| compound | symmetry | case | method | remark | workfunction [eV] |
|---|---|---|---|---|---|
| tetragonal Al₅CuPtCo | P4mm | (110)-oriented surface, 4.0 Å thick film | DFT-HSE06 | doubtful | 4.45 |
| tetragonal Co₂BaN₂ | I4/mcm | (101)-oriented surface, 7.5 Å thick film | DFT-r2SCAN | - | 3.34 |